Simulation summary

Compound, Space group, Case, Functional, Remark, Result
OH-terminated β-Ga2O3(010) with 5.8 terminal OH/nm² plus 5.8 bridging OH/nm², -, "reaction O-GaMe2* + O → O-GaMe(CH2)* + OH (hydrogen abstraction by a radical; following O-H* + GaMe3 → O-GaMe2* + CH4; the grafted Ga is bonded to one O and one OH of the surface), 1.37 nm² surface cell", HSE06-D3(BJ)//r²SCAN+rVV10, not checked against measurements, adsorption energy before reaction (negative if bound) -0.32 eV; reaction energy (from the separated reactants to the separated products) -0.21 eV
"Ru(0001), with a quarter layer of O in hcp hollows (2×2)", -, "C atom (bonded to H, C and N; C-C 1.36 Å, C-N 1.38 Å) of intact adsorbed imidazole, coverage 0.99 per nm²", RPBE ΔSCF on r²SCAN+rVV10 geometries, not checked against measurements, "core-level C 1s binding-energy shift (relative to C bonded to H, C and N in gaseous imidazole, 1.37 and 1.37 Å from its heavy neighbours, after adding the adsorbate-free surface's work function) -0.49 eV"
Al(N(CH3)2)2(acac) adsorbed on Al/Sc-terminated Al3Sc(111), -, acac: acetylacetonate, r²SCAN+rVV10//rev-vdW-DF2, the same calculation in rev-vdW-DF2 missed its lab check, "adsorption energy (negative if bound) -2.18 eV; formation energy (against Al(s), CH4(g), H2O(g), NH3(g) and H2(g)) 5.72 eV"
gaseous NH⁻, -, "doublet, anion of: imidogen", ωB97X-D3(BJ), -, N-H distance 1.041 Å
the gas-phase silylation RuF5 + SiH4 → Ru(SiH3)F4 + HF, -, -, PBE0-D3(BJ)//ωB97X-D3(BJ), "not checked against measurements; spin-contaminated; a species has a lower, rearranged form; a species is a high-lying doublet, not what would really form", reaction enthalpy at 298 K -112.0 kJ/mol
α-quartz SiO2(0001) surface at a geminal hydroxyl coverage of 9.7 nm⁻², -, "C atom (in C11H25HfN3; bonded to 3 H and N; 3.0 Å above the adsorbate-free surface's top heavy atom; one of 5 alike) of reacted HfCp(NMe2)3 (turned into C11H25HfN3 (with H2 from the slab, on O)), surface concentration Γ = 0.70 nm⁻²", r²SCAN on r²SCAN+rVV10 geometries, other products may be lower, "Bader charge of C (ground state) 0.34 e; Bader charge of C (with the core hole, counting its charge) -0.80 e; adsorbate's gain of Bader electrons with the core hole (which overstates the charge transfer) 0.10; range of the initial-state C 1s shifts over the like atoms (highest less lowest) 0.38 eV"
wurtzite AlN with Zn on 8.33% of the cation sites and Zr on 8.33% of the cation sites, -, "(0001) film at -1% biaxial strain, one quasi-random Al40Zn4Zr4N48 cell", r²SCAN+rVV10, -, mean Born effective charge of Al (perpendicular to c) 2.58 e; mean Born effective charge of Al (along c) 2.73 e; mean Born effective charge of Zn (perpendicular to c) 1.78 e; mean Born effective charge of Zn (along c) 1.98 e; mean Born effective charge of Zr (perpendicular to c) 3.84 e; mean Born effective charge of Zr (along c) 4.37 e
clean W(110), -, "reaction MoO2(acac)2 → MoO(acac)2* + O* (MoO2(acac)2 = bis(acetylacetonato)dioxomolybdenum), 1.48 nm² supercell", RPBE//r²SCAN+rVV10, r2SCAN+rVV10 missed its lab check on barriers; a higher saddle may lie on the way; other bonds change too; the adsorbed molecule has a nearly broken bond; the saddle may be that of another motion, activation barrier (from the adsorbed state) 0.03 eV
"amorphous mixed oxide of indium, gallium and zinc in the atomic proportions 1:1:2", -, "O atom (neighbours Zn at 1.98 Å (which has 3 O), In at 2.08 Å (6 O), In at 2.16 Å (6 O); 3.37 Å from the defect) at an O vacancy (charge 0; the missing O was bonded to 1 In and 2 Zn; nearest metals In at 1.8 Å, Zn at 1.8 Å, Zn at 2.2 Å, Zn at 2.8 Å and In at 3.4 Å)", LAK with a full core hole on r²SCAN geometries, such values missed their lab check; a learned potential made the glass, shift of the onset of the O K-edge absorption (relative to the same atom without the defect) -0.70 eV; shift of the centroid of the O K-edge absorption (relative to the same atom without the defect) 0.09 eV
charge-compensated Y/Ga co-doped polar orthorhombic ZrO2 (Pca2_1) with Y on 3.12% and Ga on 3.12% of cation sites and vacancies on 1.56% of O sites, -, "zero stress, single Zr30YGaO63 SQS cell, homogeneous polarization switching with polar and spacer layers interchanged", LDA, the same calculation in r2SCAN+rVV10 missed its lab check; real films switch at far lower fields, intrinsic coercive field from the path's steepest slope (forward) 9.8 MV/cm; intrinsic coercive field from the path's steepest slope (backward) 7.6 MV/cm
monoclinic indium gallium zinc oxide, P2/m, "Fe_{Ga} center, cation-ordered cell, minimum-energy defect configuration for every charge state", r2SCAN, not checked against measurements, "relaxation volume (charge +1, Fermi level at the valence band top) 0.9 Å³; relaxation volume (charge +1, Fermi level at the conduction band bottom) 4.1 Å³"
"thermal ALD of Ni2Si on Ni-terminated δ-Ni2Si(100) (axes b < a < c) from Ni(CH2CHCH2)Cp, then Si2Cl6, then H2", -, "doses: 10 Pa for 2 s then 100 Pa for 10 s then 100 Pa for 10 s, with 5 s purges", a mean-field microkinetic model on rev-vdW-DF2 (worse than guessing on published processes), "this model missed its lab check; growth from the precursor alone may be false; the precursor already loosens a ligand as it lands; the model has no sink for the precursor's carbon, so any that stays limits growth; self-limited growth, off the film's composition", net Ni growth per cycle (100 °C) 1.1 atoms/nm²; net Si growth per cycle (100 °C) 0.040 atoms/nm²
the reaction H2* → 2 H* on Mo(110) precovered with 12.5 CO per nm², -, 1.12 nm² cell, rev-vdW-DF2, this method missed its lab check on clean surfaces' barriers, activation barrier from the adsorbed reactant 0.79 eV; reverse activation barrier from the separately adsorbed products 1.06 eV; energy of the transition state relative to the gas-phase reactant 0.74 eV
the gas-phase ion-pair formation e⁻ + Rh(chd) → Rh⁻ + chd⁺ + e⁻, -, "chd: 1,3-cyclohexadiene", B2GP-PLYP-D3(BJ)//ωB97X-D3(BJ), not checked against measurements; an atom's spin-orbit lowering may be too small, thermochemical threshold energy at 0 K 9.19 eV
anatase TiO2, I41/amd, "interstitial Mn, in the growth that favours it most, with chemical potentials relative to the elements of -0.32 eV for Mn", r²SCAN with HSE06 band edges, a lower state may be missing; the defect may not keep this charge in a larger cell; an unsure finite-size correction; not checked against measurements, formation energy with Fermi level at valence band top (charge +7) -11.32 eV
reaction Ti(CH2)* → Ti* + CH2* on Si-terminated TiSi(210) (axes b < c < a), -, -, optB88-vdW//rev-vdW-DF2, the same calculation in rev-vdW-DF2 missed its lab check, activation barrier from the adsorbed reactant 0.56 eV